First-principles data

DFT-PBEsol predicts that SrZn5 in P6/mmm has a crystallographic density D_x of 6.463 g/cc, an avg. NN distance r_NN of 2.698 angstrom, a lattice constant a of 5.424 angstrom, a lattice constant c of 4.180 angstrom and an average distance from the Sr site to its 18 nearest neighbors of 3.326 angstrom. In experiments on it, a = 5.549, c = 4.283 Å (D2d).
AM05 predicts that half-Heusler TiNiGe in F-43m has a formation energy per atom of -0.69 eV/atom.